## RhAsSe in Pca21
DFT-HSE06 results
computed band gap: 1.5 eV